With PBE, we obtain for trigonal MgCdZnTe3 (space group P3m1) (+0.5% isotropic strain within the (0001) plane) a volume per atom of 33.6 Å3/atom.
Calculations on orthorhombic CoAuSn8 (space group C222) with PW91 yield a DOS near E_F (about ±0.2 eV) of 0.432 states/eV per atom.
Calculations on ErZn5 (space group P6/mmm) with MACE-MPA-0 (machine-learned potential) yield an enthalpy of formation of -0.27 eV/atom.
Calculations on SnSi2O6 (space group C222) with PBE yield a lattice parameter a of 5.239 Å, a lattice parameter b of 9.621 Å, a lattice parameter c of 5.913 Å, a calculated density of 3.018 g/cm³, a mean nearest-neighbor separation of 1.661 Å and a shortest Sn nearest-neighbour distance of 1.944 Å.